{"compound": "LiNbCo2H6", "space_group": "No. 225", "method": "r2SCAN", "shear modulus [GPa]": 44, "Young modulus [GPa]": 121}
{"compound": "SrHfF6", "space_group": "No. 166", "method": "r²SCAN+rVV10", "net spin moment [Bohr magnetons per atom]": 0.00}
{"compound": "Na8Fe2Bi7As2", "space_group": "No. 139", "method": "r2SCAN", "maximum local magnetic moment [μ_B]": 2.42, "volume magnetization μ_0M [T]": 0.00, "abs((N_↑ − N_↓)/(N_↑ + N_↓)) at E_F [%]": 0.0, "FM stabilisation energy against the most favourable competing order [meV per magnetic atom]": -73}
{"compound": "LiCrGeS4", "space_group": "No. 74", "method": "r2SCAN", "net spin moment [Bohr magnetons per atom]": 0.00}
{"compound": "Y4Pt3Sb4", "space_group": "No. 215", "method": "PBE", "V/N [Å3/atom]": 25.3}
{"compound": "Pb2GeCl6", "space_group": "No. 157", "method": "r²SCAN+rVV10", "net spin moment [Bohr magnetons per atom]": 0.00}
{"compound": "CaMoF6", "space_group": "P-1", "method": "r²SCAN+U", "E_f [eV/atom]": -3.31}
{"compound": "MnFeF6", "space_group": "No. 15", "method": "r²SCANh", "calculated electronic band gap [eV]": 2.11}
{"compound": "Na2ZnWO5", "space_group": "No. 129", "method": "r2SCAN", "V/N [Å3/atom]": 13.4}
{"compound": "La2Au2ZnSn", "space_group": "Pmc21", "method": "r2SCAN", "V/N [Å3/atom]": 24.7}
{"compound": "YPt2Si2", "space_group": "No. 129", "method": "PBE", "shear modulus [GPa]": 38.2, "Young modulus [GPa]": 106}
{"compound": "KN3", "space_group": "No. 152", "method": "an optimally tuned hybrid (PBE-based)", "calculated difference between the minimum direct gap and the fundamental gap with the optimally tuned hybrid functional [eV]": 0.09, "tuned short-range exact-exchange admixture [%]": 43.1, "position variance ⟨r²⟩ − ⟨r⟩² of the tuning Wannier function [Å²]": 2.37}
{"compound": "CaMn2F10", "space_group": "C2", "method": "r²SCAN+U", "remark": "the magnetic order is undecided", "maximum local magnetic moment [μ_B]": 2.38, "volume magnetization μ_0M [T]": 0.00, "FM stabilisation energy against the most favourable competing order [meV per magnetic atom]": 0.0}
{"compound": "AcMoO3", "space_group": "No. 167", "method": "r2SCAN", "mass per unit volume [g/cm³]": 8.98, "cohesive energy (E_coh) [eV/atom]": 6.32}
{"compound": "Cs2Np2O7", "space_group": "No. 12", "method": "r2SCAN", "mass per unit volume [g/cm³]": 6.62, "E_hull (compound itself excluded from the hull) [meV per atom]": -41, "cohesive energy (E_coh) [eV/atom]": 5.57}
{"compound": "Zn(SCN)2", "space_group": "I-4", "method": "r2SCAN", "net spin moment [Bohr magnetons per atom]": 0.00}